{"formula": "ordered GaP₀.₅As₀.₅", "case": "(0001)-cut slab, roughly 13 Å in thickness, outermost Ga sites occupied by Al", "xc": "DFT-LDA", "electron work function [eV]": 3.83}
{"formula": "Ta-Ni-Al compound TaNi₂Al", "case": "(110)-cut slab, roughly 13 Å in thickness, outermost Ni sites occupied by Fe", "xc": "r²SCAN", "remark": "doubtful", "electron work function [eV]": 4.53}
{"formula": "Y4BiTe3", "sg": "I4/mmm", "case": "(100) surface, 15.3 Å film", "xc": "r2SCAN+SOC", "electron work function [eV]": 3.09}
{"formula": "RhPt2Zn", "sg": "I4/mmm", "case": "(100) surface, 3.8 Å film", "xc": "HSEsol", "remark": "doubtful", "electron work function [eV]": 5.21}